Computed values

Li2NbO3 in C2/m, magnesium substituting for lithium (site 3 of 3), 1/12 substitution by DFT-r2SCAN → substitution energy -0.09 eV
BaAsF in Cmcm, (001) face, 10.8 Å thick film by DFT-PBEsol (remark: doubtful) → work function 2.92 eV
HgSb2 in I41/amd, (110) surface, 6.2 Å film by DFT-r2SCAN (remark: doubtful) → density of states within about 0.2 eV of the Fermi level 0.607 states/eV per atom
filled skutterudite CaFe4Sb12, neutral antimony-site vacancy, 34-atom supercell, referenced to the pure elements by DFT-PBEsol → defect formation energy 2.56 eV
CsTiTe2 in C2/c by DFT-PBEsol → lowest optical phonon at the zone centre (negative if imaginary) 29.97 cm⁻¹
In2Ga2AlAs5 in I-4m2 by PET-OMAD-S (machine-learned potential) → bulk modulus 60 GPa
Y4GeBi2Te in P2/m, neutral antisite bismuth on the germanium sublattice, supercell of 32 atoms by DFT-HSE06 → density of states within about 0.4 eV of the Fermi level 0.151 states/eV per atom
AgCu in R-3m by WC (remark: doubtful: it includes the strain energy of another functional's geometry) → energy of formation 0.11 eV per atom
Sn2InSbTe5 in Cmc2_1, two-dimensional structure, 2 monolayers by vdW-DF-C09 → mean electron mass 0.21 electron masses
Ba2CoAgN in P4/mmm, iron substituting for cobalt, 1/6 substitution by DFT-r2SCAN (remark: doubtful: the cells may differ in a second way, such as a distortion that only some of them made, so their differences needn't come from the stated change) → substitution energy -1.13 eV
Pb5S2SeTe2 in C2/m, neutral Se-on-Pb antisite (next to 2 S, 1 Se and 3 Te), 30-atom cell, from the pure elements by rSCAN (remark: doubtful: it includes the strain energy of another functional's geometry) → defect formation energy 2.12 eV
La4GeBiTe2 in P2/m, gadolinium substituting for lanthanum (next to 1 Bi, 2 Ge and 3 Te), 1/16 substitution by DFT-PBEsol → density of states within about 0.4 eV of the Fermi level 0.484 states/eV per atom, spin polarisation near the Fermi level -28.44 %, net spin moment of the cell 6.955 μB, largest spin moment on one atom 6.964 μB